Computed values

bare Mo(110), reaction Hthd → C11H19O2* + H* (by C-H scission; Hthd = 2,2,6,6-tetramethyl-3,5-heptanedione (enol)), 1.54 nm² cell
functional: r2SCAN+rVV10
Bader charge of the reacting Mo atom at the transition state: 0.28 e
Bader charge of the reacting C atom at the transition state: -0.26 e
Bader charge of the reacting H atom at the transition state: -0.20 e

amorphous InGaZnO4 (cooled at 270 K/ps), In atom (bonded to 6 O; 3.18 Å from the defect) at interstitial H (charge +1; as a hydroxyl; nearest metals Zn at 2.4 Å, In at 2.6 Å, Ga at 2.6 Å, In at 2.8 Å and In at 2.9 Å)
functional: HSE06 on r2SCAN geometries
remark: such values missed their lab check, which had only other elements; a learned potential made the glass
¹¹⁵In NMR quadrupolar coupling parameter C_Q: 280 MHz